formula & space group & case & theory & remark & result \\
\hline
LuY₃La₂O₉ & #156 & Hᵢ⁰, simulation box of 45 atoms & PBEsol & - & net μ_spin per cell 1 μB; maximum atom-resolved spin moment 0.085 μB \\
LiCa2NSe & P4/mmm & Ge substituting for N, 1 in 8 & r2SCAN & - & calculated maximum gap around the Fermi energy 0.389 eV; calculated gap between the highest occupied and lowest unoccupied levels 0.000 eV \\
MoW₂SiC₄(11-20) surface & #156 & 4.7 Å thick film & LDA & - & CBM depth below vacuum 4.81 eV \\
Cu₂Y₂O₅(100) surface & #12 & 22.9 Å thick film & OFR2 & - & density of electronic states g(E) within roughly 0.2 eV on either side of the Fermi level 0.301 states/eV per atom \\
CoTiSi & #189 & Ta_{Ti}, 1/9 substitution & PBEsol & - & density of electronic states g(E) within roughly 0.4 eV on either side of the Fermi level 0.721 states/eV per atom \\
GeS₂O₈ & #12 & P_{O} (site 2 of 3), 1/24 substitution & SevenNet-0+D3(BJ) (machine-learned potential) & - & substitution energy E_sub 3.44 eV \\
Ni₈Sb & #139 & v_{Ni}⁰ (next to 11 Ni and 1 Sb), 27-site supercell, μ_Ni at the Ni-rich limit & r2SCAN & - & formation enthalpy 1.40 eV \\
Mo₃Nb₂(11-20) surface & #166 & 9.0 Å thick film & HSEsol & - & vacuum work function 4.53 eV \\
AlNiP & - & (110) film, with a thickness of about 12 Å, orientation given in the ordered crystal's own axes & SOGGA & - & vacuum work function 4.42 eV \\
RhCa₂F₈ & #12 & - & PBEsol & - & formation energy -2.84 eV/atom \\
ScCaS₂ & #166 & Nᵢ⁰, simulation box of 28 atoms & r2SCAN & - & displacement d_max of the most displaced host atom 0.365 Å \\
TlCdCl3 & Imma & Hg substituting for Tl, 1 in 6 & PBEsol & - & net μ_spin per cell 1 μB; maximum atom-resolved spin moment 0.416 μB \\
Rh₄RuHf₅ & #123 & - & HSE06 & doubtful: it includes the strain energy of another functional's geometry & formation energy -0.99 eV/atom \\
Sn₄AgSe₅(110) surface & #87 & 19.6 Å thick film & HSE06 & - & calculated bandgap energy 0.00 eV \\
IrSc₂Mg(110) surface & #225 & 7.0 Å thick film & BLYP & - & density of electronic states g(E) within roughly 0.2 eV on either side of the Fermi level 1.007 states/eV per atom \\
ScY₃C₂Se₂(11-20) surface & #156 & 7.3 Å thick film & LDA & - & E_vac − E_VBM 3.96 eV \\
Cu₂PdHf₂(100) surface & #127 & 3.4 Å thick film & PBEsol & - & vacuum work function 4.08 eV \\
TlSrO₂Br(010) surface & #11 & 4.4 Å thick film & r2SCAN & - & surface formation energy 0.40 J/m^2 \\
NiPtGe₂ & #11 & Au_{Pt}, dopant: Au, 25% & r2SCAN & - & density of electronic states g(E) within roughly 0.4 eV on either side of the Fermi level 0.350 states/eV per atom \\
NiCu6Zn & P4/mmm & - & HSE06 & doubtful: it includes the strain energy of another functional's geometry & formation energy -0.01 eV/atom \\
ordered In₀.₇₅Ga₀.₂₅Te & #166 & - & r2SCAN & - & formation energy -0.35 eV/atom \\
TiV2 & - & (110) film, about 9 Å thick, with Zr for the outermost Ti & r2SCAN & - & vacuum work function 4.26 eV \\
AlNbHf₂ & #63 & Hᵢ⁰, pure-element reservoirs, 32-atom supercell & r2SCAN & - & formation enthalpy -0.13 eV \\
Pd₅Fe(010) surface & #65 & 11.4 Å thick film & HSE06 & - & net spin moment 0.91 μ_B/atom \\
ordered ScP₀.₅As₀.₅ & #194 & - & r2SCAN & - & a 3.809 Å; cell length c 12.73 Å; D_calc 4.065 g cm⁻³; average distance from each atom to its closest neighbor 2.691 Å; closest atom–atom distance 2.666 Å \\
AlCu₂Ni & #139 & Ge_{Al}, dopant: Ge, 11.1% & PBEsol & - & density of electronic states g(E) within roughly 0.4 eV on either side of the Fermi level 0.432 states/eV per atom \\
CsGaH4 & Pnma & neutral Ga vacancy, 48-atom cell & LDA & doubtful & net μ_spin per cell 0.000 μB; maximum atom-resolved spin moment 0.000 μB \\
W₄Ti₄C₅ & #160 & Zr_{Ti} (3-fold site), 1/8 substitution & PBEsol & - & density of electronic states g(E) within roughly 0.4 eV on either side of the Fermi level 0.459 states/eV per atom \\
Al₂W₃Ti₃C₄ & #156 & Mo_{Ti} (site 3 of 3), dopant: Mo, 16.7% & MVS & - & density of electronic states g(E) within roughly 0.4 eV on either side of the Fermi level 0.455 states/eV per atom \\
CrZr₂N₃(010) surface & #71 & 9.0 Å thick film & LDA & - & net spin moment 0.43 μ_B/atom \\
Ti₅MgN₆(010) surface & #12 & 8.9 Å thick film & HSE12s & - & calculated bandgap energy 0.00 eV \\
CrCoO₄(110) surface & #63 & 13.4 Å thick film & r2SCAN+rVV10 & - & CBM depth below vacuum 4.65 eV \\